Calculated properties

Formula; Symmetry; System; Method; Remark; top zone-centre optical mode [cm-1]
hcp Cd; P63/mmc; -; LDA; without LO-TO splitting; 118
LiPbBi; F-43m; -; revPBE; without LO-TO splitting; 150
MgHgSeTe; R3m, No. 160; uniaxial strain ∥ [1-100]: -4.5%, transverse dimensions constant; PBEsol; without LO-TO splitting; 275
KLaSTe; R3m, No. 160; -; PET-OMat-S (machine-learned potential); without LO-TO splitting; 197